Computed values

| Compound | Symmetry | Method | Site moments (Mn) [μB] |
|---|---|---|---|
| MnSbSe4 | P2/m | r²SCAN+rVV10 | 3.31 |